Calculated properties

With r2SCAN+D3(BJ), we obtain for hexagonal In2ZnS4 (P63mc) a unit-cell parameter a of 3.873 angstrom, a lattice parameter c of 24.44 angstrom, a theoretical density of 4.428 g/cm3, an average nearest-neighbour interatomic distance of 2.436 angstrom and a mean interlayer distance of 12.22 angstrom. Measurements on it find a = 3.85, c = 24.68 Å (polytype IIb, 300 K). Measurements on In2ZnS4 ((III)a layered polytype, R3m) find a density of 4.42 g/cm³.
Calculations on a Cu(Pd) center (next to 6 Au and 6 Pd) in Au6Pd5 (C2/m) (1 in 15) with r2SCAN meta-GGA yield a unit-cell parameter a of 8.089 angstrom, a lattice constant b of 10.57 angstrom, a lattice parameter c of 4.710 angstrom, a doped-site bond distance d_avg, averaged over the 12 nearest neighbours of 2.783 angstrom and a ΔV/V (per-atom volumes) of -0.570 %.
Calculations on Ta substituting for Al (6-fold site) in Pt2Al3 (P-3m1) (1 in 18) with r2SCAN meta-GGA yield a unit-cell parameter a of 4.249 angstrom, a lattice parameter c of 5.179 angstrom, a doped-site bond distance d_avg, averaged over the 6 nearest neighbours of 2.624 angstrom and a ΔV/V (per-atom volumes) of 1.595 %.
With r2SCAN meta-GGA, we obtain for SnGe5 (P1) a unit-cell parameter a of 4.117 angstrom, a lattice constant b of 8.247 angstrom and a lattice parameter c of 9.220 angstrom.